According to DFT (r2SCAN), tetragonal B2 Mn2 Ni1 Rh5 in P4/mbm, tetragonal has a net magnetic moment of 0.16 μB/atom. At the DFT (r2SCAN) level, monoclinic N1 S1 Se2 Y4 in P2/m, monoclinic shows an electrons per atom (filled shells, S 3p) of 4.6 and a band centre from the Fermi level (filled shells, S 3p) of -5.70 eV. At the DFT (r2SCAN) level, orthorhombic Ag1 Ca2 Ga5 in Cmcm, orthorhombic shows a wavelength (dip in reflectance) of 530 nm and a reflectance (dip in reflectance) of 59 %. At the DFT (r2SCAN) level, orthorhombic Ba3 Ga2 Si1 Sn1 in Imm2, orthorhombic shows a volume of 32.9 Å³/atom. At the r2SCAN+U+rVV10 level, CsKCuBr4 in P21/m shows an electrons per atom (filled shells, Cs 5p) of 6.0, a band centre from the valence band top (filled shells, Cs 5p) of -6.96 eV, an electrons per atom (filled shells, K 3p) of 6.0, a band centre from the valence band top (filled shells, K 3p) of -12.29 eV, an electrons per atom (filled shells, Cu 3d) of 9.4 and a band centre from the valence band top (filled shells, Cu 3d) of -3.48 eV. At the hybrid DFT (HSE06) level, trigonal Mg2 Mn2 O9 Ta2 in P-3c1, trigonal shows a calculated band gap of 4.31 eV. At the r2SCAN+rVV10 level, C14H12BF2NO2 in Cc shows an electron mass (at 11° from [10−1]) of 6.0 m_e, an electron mass (at 15° from [101]) of 20 m_e and an electron mass (along b) of 23 m_e. At the r2SCAN+rVV10 shifted to the HSE06 gap level, C14H24Cu2O22 in P-1 shows an onset of direct absorption at 1 per μm of 4.45 eV, a calculated onset above band gap of 0.03 eV, an onset of direct absorption at 10 per μm of 5.76 eV, a direct absorption at 589 nm of 0.00 per μm and an efficiency of an ideal solar cell 0.5 μm thick by direct absorption of 0.0 %. At the hybrid DFT (HSE06) level, trigonal F6 Fe1 Mg1 Na1 in P321, trigonal shows a calculated least direct gap of 6.20 eV. According to DFT (r2SCAN), rhombohedral C1 Hf2 S1 in R3m, rhombohedral has an elastic constant (C11) of 348 GPa, an elastic constant (C12) of 86.0 GPa, an elastic constant (C13) of 108 GPa, an elastic constant (C33) of 359 GPa, an elastic constant (C44) of 144 GPa and an elastic constant (C14) of -5.3 GPa. According to DFT (r2SCAN), cubic B1 Hf1 N3 Zr3 in Pm-3m, cubic has an electrons per atom (filled shells, Hf 5d) of 2.3, a band centre from the Fermi level (filled shells, Hf 5d) of -4.39 eV, an electrons per atom (filled shells, Zr 4d) of 2.6, a band centre from the Fermi level (filled shells, Zr 4d) of -3.81 eV, an electrons per atom (filled shells, B 2p) of 2.5 and a band centre from the Fermi level (filled shells, B 2p) of -2.73 eV. According to DFT (r2SCAN), triclinic La2 N5 V2 in P1, triclinic has a mean field temperature of 137 K, a Curie Weiss temperature of 35 K, a magnon bandwidth of 120 meV and a fastest magnon speed of 26 km/s. According to DFT (r2SCAN), orthorhombic Ag4 Al5 La2 in Fmmm, orthorhombic has a volume of 21.1 Å³/atom. According to DFT (r2SCAN), tetragonal Al1 Ni1 Si2 Sr1 in I-4m2, tetragonal has an interband ε2 (3 eV) of 14 and an interband ε2 (5 eV) of 10. According to r2SCAN+rVV10, PdN4H12I8 in P21/m has a calculated least direct gap with spin-orbit coupling of 1.48 eV. At the r2SCAN+rVV10 level, monoclinic La2 Sb3 Y1 in C2/m, monoclinic shows a formation energy of -1.47 eV/atom. According to DFT (r2SCAN), monoclinic Cs1 F4 Zn1 in C2/c, monoclinic has an electron density of states mass of 11 m_e, an effective density of conduction states at 300 K of 9e+20 per cm³, a distance to the next conduction band of its spin of 0.00 eV, a hole mass of 2.9 m_e, a hole density of states mass of 9.0 m_e and an effective density of valence states at 300 K of 6.8e+20 per cm³. At the r2SCAN+rVV10 level, orthorhombic La5 N2 Pt2 in Ima2, orthorhombic shows an electrons per atom (filled shells, La 5d) of 1.8, a band centre from the Fermi level (filled shells, La 5d) of -2.42 eV, an electrons per atom (filled shells, La 4f) of 0.2, a band centre from the Fermi level (filled shells, La 4f) of -2.38 eV, an electrons per atom (filled shells, Pt 5d) of 8.9 and a band centre from the Fermi level (filled shells, Pt 5d) of -3.30 eV. According to r2SCAN+U, LiZn2Mn3O8 in C2/m has an electron density of states mass of 0.47 m_e, an effective density of conduction states at 300 K of 8.2e+18 per cm³, a distance to the next conduction band of its spin of 0.07 eV, a distance to the conduction bottom of the other spin of 0.86 eV, a hole mass of 1.9 m_e and a hole density of states mass of 1.3 m_e. At the DFT (r2SCAN) level, trigonal Cs3Cm(PO4)2 in P-3m1, trigonal shows an electrons per atom (filled shells, Cs 5p) of 5.9, a band centre from the valence band top (filled shells, Cs 5p) of -7.21 eV, an electrons per atom (filled shells, Cm 6d) of 1.2, a band centre from the valence band top (filled shells, Cm 6d) of -4.15 eV, an electrons per atom (filled shells, Cm 5f) of 7.1 and a band centre from the valence band top (filled shells, Cm 5f) of -0.74 eV. At the DFT (r2SCAN) level, PdAuGa4 in P4/mmm shows a calculated band gap of 0.00 eV. According to DFT (r2SCAN), monoclinic Ir1 Sr4 Zn1 in C2/c, monoclinic has a nearest neighbours (Sr–Ir) of 3.09 Å and a nearest neighbours (Sr–Zn) of 3.37 Å. At the r2SCAN+rVV10 level, orthorhombic Eu1 Ge1 Hg1 Se4 in Ama2, orthorhombic shows a formation energy of -0.89 eV/atom. According to r2SCAN shifted to the HSE06 gap, Ba2SrWO6 in R-3 has a refractive index at long wavelengths of 2.03, an electronic permittivity of 4.11, a refractive index at 589 nm of 2.08, a birefringence at long wavelengths of 0.016, a birefringence at 589 nm of 0.017 and a Abbe number of 28. According to DFT (r2SCAN), LaNiCuGa2 in P4/nmm has a quadrupole coupling size (Ni) of 4.92 MHz, a highest NQR line (Ni) of 2.46 MHz and a field gradient Vzz (Cu) of 0.00 ×10²¹ V/m². At the DFT (r2SCAN) level, orthorhombic Cu5 La12 Sn1 in Immm, orthorhombic shows an electrons per atom (filled shells, La 5d) of 2.3, a band centre from the Fermi level (filled shells, La 5d) of -1.31 eV, an electrons per atom (filled shells, La 4f) of 0.1, a band centre from the Fermi level (filled shells, La 4f) of -1.14 eV, an electrons per atom (filled shells, Cu 3d) of 9.6 and a band centre from the Fermi level (filled shells, Cu 3d) of -3.31 eV. At the r2SCAN+U level, BiCrTaO6 in Cmm2 shows a shear modulus of 86.2 GPa, a Young's modulus of 225 GPa, a Poisson ratio of 0.31, a density of 8.15 g/cm³, a hydrostatic bulk modulus of 190 GPa and a universal anisotropy index of 1.9. According to DFT (r2SCAN), hexagonal B1 Pt2 Yb1 in P6_222, hexagonal has a magnetisation of 0.028 T and a spin polarisation at Fermi level of -26 %. At the DFT (r2SCAN) level, tetragonal Al4 Au1 Y5 in P4/mmm, tetragonal shows an interband ε2 (3 eV) of 14 and an interband ε2 (5 eV) of 4.6. According to DFT (r2SCAN), hexagonal Ga3 Zr5 in P6_3/mcm, hexagonal has a field gradient Vzz (Ga) of 5.39 ×10²¹ V/m², a field gradient's asymmetry (Ga) of 0.10, a quadrupole coupling size (Ga) of 22.3 MHz and a highest NQR line (Ga) of 11.2 MHz. At the DFT (r2SCAN) level, NaScMo2O8 in P-3m1 shows an electron mass (in the ab plane) of 1.1 m_e and an electron mass (along c) of 17 m_e. According to DFT (r2SCAN), Sc3MgGa2 in P4/mmm has a resistivity times mean free path along worst axis of 40.6 ×10⁻¹⁶ Ω m².